c-Si, As_Si–S_Si pair, in its lowest form at each charge
functional: hybrid DFT (HSE06)
Ω_rel at q = 0: 2.1 Å3
slope of the defect formation energy versus biaxial strain in the (001) plane (tensile positive) for charge state 0: -16 meV/%
minimum ∂E_form/∂ε over orientations, uniaxial tension along [110] with lateral relaxation, charge state 0: -49 meV/%
strain derivative of the defect formation energy for uniaxial stress along [110] (tensile strain positive), charge state 0, maximum over defect orientations: 34 meV/%

rutile GeO2 in P42/mnm, Au on Ge's site, in its lowest form at each charge
functional: DD-r2SCAN
remark: not checked against measurements
ΔV_rel (q = +1, E_F = E_V): 5.4 Å3
relaxation volume at charge +1, Fermi level at the bottom of the conduction band: 13.8 Å3
gradient of formation energy against tensile biaxial strain, (001) plane, charge +1, p-type limit (E_F at VBM): -69 meV/%
rate of change of formation energy with axial tensile strain, stress applied along [100] only, charge +1, electron chemical potential at the valence band maximum: -18 meV/%

alpha-Ti in P63/mmc, hexagonal, Mn_Ti–Vac_Ti pair, in the lowest form on its migration path
functional: RPBE
remark: a rival form or path lies close; the same calculation in PBEsol missed its lab check
relaxation volume: -10.3 Å3

cubic InP in F-43m, cubic, Ta_In defect, in its lowest form at each charge
functional: DD-r2SCAN
Ω_rel at q = 0: -4.2 Å3
slope of the defect formation energy versus biaxial strain in the (001) plane (tensile positive) for charge state 0: 17 meV/%
strain derivative of the defect formation energy under uniaxial tension along [110], charge state 0: 8 meV/%